Simulation summary

transition-state theory on r2SCAN+rVV10 predicts that MoOF4 adsorbed on a full inhibitor layer of aniline (bound by aniline → C6H6N* + ½ H2; 4.5 per nm²) on bare TiN(100) (1.78 nm² cell) (remark: not checked against measurements; the adsorbed precursor is ionized, so this holds only at about one per cell; with estimated vibrations) has an Arrhenius E_a for molecular desorption at 400 °C of 0.74 eV, a log10(A_des / s⁻¹) for molecular desorption at 400 °C of 15.9, a log10(k_des/s⁻¹) for molecular desorption at 250 °C of 8.8, a log10(k_des/s⁻¹) for molecular desorption at 400 °C of 10.4 and a log10(k_des/s⁻¹) for molecular desorption at 550 °C of 11.4. transition-state theory on r2SCAN+rVV10 predicts that bis(ethylbenzene)molybdenum adsorbed on a full inhibitor layer of (dimethylamino)trimethylsilane (bound by SiMe3(NMe2) + H* → SiC3H9* + C2H7N; 2.7 per nm²), less one molecule per cell, on amorphous Al2O3 surface with an OH density of 7.2 nm⁻² (1.11 nm² supercell) (remark: not checked against measurements; crowded by its periodic images; one patch of a glass that a learned potential made; the slab has a lower form; with estimated vibrations) has an Arrhenius E_a for molecular desorption at 250 °C of 0.84 eV, a log10(A_des / s⁻¹) for molecular desorption at 250 °C of 18.4, a log10(k_des/s⁻¹) for molecular desorption at 150 °C of 8.4, a log10(k_des/s⁻¹) for molecular desorption at 250 °C of 10.4 and a log10(k_des/s⁻¹) for molecular desorption at 350 °C of 11.6. transition-state theory on rev-vdW-DF2//r2SCAN+rVV10 predicts that tris(dimethylamino)silane adsorbed on a full inhibitor layer of butanethiol (bound by BuSH → C4H9* + S* + ½ H2; 2.7 per nm²) on bare W(110) (1.48 nm² cell) (remark: not checked against measurements; with estimated vibrations) has an Arrhenius E_a for molecular desorption at 250 °C of 0.69 eV, a log10(k_des/s⁻¹) for molecular desorption at 150 °C of 10.1, a log10(k_des/s⁻¹) for molecular desorption at 250 °C of 11.7 and a log10(k_des/s⁻¹) for molecular desorption at 350 °C of 12.7. transition-state theory on ωB97M-V//r2SCAN+rVV10 predicts that MoOCl4 adsorbed on Cl-covered m-HfO2(-111) (terminal: 2.3 nm⁻², bridging: 6.9 nm⁻²) (1.31 nm² supercell) (remark: not checked against measurements; includes the strain of a crowded layer) has an Arrhenius E_a for molecular desorption at 250 °C of 0.60 eV, a log10(k_des/s⁻¹) for molecular desorption at 150 °C of 9.6, a log10(k_des/s⁻¹) for molecular desorption at 250 °C of 11.0, a log10(k_des/s⁻¹) for molecular desorption at 350 °C of 12.0 and a log10(k_des/s⁻¹) for molecular desorption at 450 °C of 12.6. transition-state theory on rev-vdW-DF2//r2SCAN+rVV10 predicts that MoOF4 adsorbed on bare Cu(111) (0.88 nm² cell) (remark: this method missed its lab check on desorption) has an Arrhenius E_a for molecular desorption at 250 °C of 0.44 eV, a log10(k_des/s⁻¹) for molecular desorption at 150 °C of 11.0, a log10(k_des/s⁻¹) for molecular desorption at 250 °C of 12.0, a log10(k_des/s⁻¹) for molecular desorption at 350 °C of 12.7 and a log10(k_des/s⁻¹) for molecular desorption at 450 °C of 13.1. transition-state theory on HSE06-D3(BJ)//r2SCAN+rVV10 predicts that GeCl4 adsorbed on methylated amorphous SiO2 (a model of SiOCH), with 2.8 Si-CH3 and 1.4 OH per nm² (1.45 nm² cell) (remark: not checked against measurements; one patch of a glass that a learned potential made; the slab may have a lower form) has an Arrhenius E_a for molecular desorption at 250 °C of 0.49 eV, a log10(k_des/s⁻¹) for molecular desorption at 150 °C of 9.9, a log10(k_des/s⁻¹) for molecular desorption at 250 °C of 11.1, a log10(k_des/s⁻¹) for molecular desorption at 350 °C of 11.8 and a log10(k_des/s⁻¹) for molecular desorption at 450 °C of 12.3. transition-state theory on optB88-vdW//r2SCAN+rVV10 gives tricarbonyl(trimethylenemethane)ruthenium adsorbed on a full inhibitor layer of acetic acid (bound by AcOH + OH* → C2H3O2* + H2O; 3.8 per nm²), less one molecule per cell, on disordered RuO2 layer on Ru(0001), with 3.8 OH per nm² (a model of ruthenium's native oxide) (1.57 nm² supercell) (remark: not checked against measurements; its electronic state is in doubt; one patch of a glass that a learned potential made; the reference layer relaxed to a lower form; with estimated vibrations) an Arrhenius E_a for molecular desorption at 250 °C of 0.82 eV, a log10(k_des/s⁻¹) for molecular desorption at 150 °C of 7.7, a log10(k_des/s⁻¹) for molecular desorption at 250 °C of 9.6 and a log10(k_des/s⁻¹) for molecular desorption at 350 °C of 10.9. transition-state theory on optB88-vdW//r2SCAN+rVV10 gives bis(ethylbenzene)molybdenum adsorbed on a-Si3N4 with 4.3 NH2/nm² and 4.3 NH/nm² (1.16 nm² supercell) (remark: not checked against measurements; a structure isn't fully relaxed; crowded by its periodic images; one patch of a glass that a learned potential made; the slab has a lower form) an Arrhenius E_a for molecular desorption at 250 °C of 1.13 eV, a log10(k_des/s⁻¹) for molecular desorption at 150 °C of 4.5, a log10(k_des/s⁻¹) for molecular desorption at 250 °C of 7.1, a log10(k_des/s⁻¹) for molecular desorption at 350 °C of 8.8 and a log10(k_des/s⁻¹) for molecular desorption at 450 °C of 10.0. transition-state theory on rev-vdW-DF2//r2SCAN+rVV10 predicts that MoOF4 adsorbed on a full inhibitor layer of (dimethylamino)trimethylsilane (bound by SiMe3(NMe2) → SiC5H14N* + ½ H2; 2.0 per nm²), less one molecule per cell, on clean (110) surface of molybdenum (1.54 nm² supercell) (remark: not checked against measurements; its electronic state is in doubt; with estimated vibrations) has an Arrhenius E_a for molecular desorption at 400 °C of 3.70 eV, a log10(k_des/s⁻¹) for molecular desorption at 250 °C of -18.5, a log10(k_des/s⁻¹) for molecular desorption at 400 °C of -10.5 and a log10(k_des/s⁻¹) for molecular desorption at 550 °C of -5.5. transition-state theory on r2SCAN+rVV10 predicts that tetrakis(tert-butoxo)hafnium adsorbed on a full inhibitor layer of 3-hexyne (bound by hexyne → C6H9* + ½ H2; 3.2 per nm²) on bare Ru(0001) (1.57 nm² cell) (remark: not checked against measurements; with estimated vibrations) has an Arrhenius E_a for molecular desorption at 250 °C of 0.91 eV, a log10(A_des / s⁻¹) for molecular desorption at 250 °C of 20.8, a log10(k_des/s⁻¹) for molecular desorption at 150 °C of 10.0 and a log10(k_des/s⁻¹) for molecular desorption at 250 °C of 12.1. transition-state theory on HSE06-D3(BJ)//r2SCAN+rVV10 predicts that MoO2Cl2 adsorbed on a full inhibitor layer of ethanol (bound by EtOH + OH* → C2H5O* + H2O; 4.5 per nm²) on hydroxylated m-ZrO2(-111), bridging OH coverage 4.5 nm⁻² (1.33 nm² supercell) (remark: not checked against measurements; with estimated vibrations) has an Arrhenius E_a for molecular desorption at 400 °C of 2.01 eV, a log10(k_des/s⁻¹) for molecular desorption at 250 °C of -0.7, a log10(k_des/s⁻¹) for molecular desorption at 400 °C of 3.6 and a log10(k_des/s⁻¹) for molecular desorption at 550 °C of 6.3.